Calculated properties

| Crystal | Space group | Method | Volume [Å³/atom] |
|---|---|---|---|
| GaAl5As6 | Pmm2 | GGA-PBE | 23.6 |